Computed values

Task: estimate the PBE result for In2NSb (P3m1) (remark: doubtful).
Answer: mean Fermi velocity 4.525 10⁵ m/s

Task: estimate the PBE result for monoclinic CSi₂ (C2/m) (-2.4% biaxial strain in (100), no Poisson relaxation).
Answer: mean distance to the nearest neighbour 1.793 Å, shortest distance from Si to its first shell of neighbours 1.913 Å and longest distance from Si to its first shell of neighbours 1.916 Å